First-principles data

r²SCAN+rVV10 gives P21/c monoclinic ZrO2 with cation-site V (6.25%) and anion-site N (3.12%) (zero external stress, random alloy modelled by one Zr30V2O62N2 SQS) an effective coordination number of V of 3.1, a mean bond length of V of 1.771 Å, an effective coordination number of Zr of 6.7, a mean bond length of Zr of 2.141 Å, an effective coordination number of O of 3.4 and a mean bond length of O of 2.131 Å.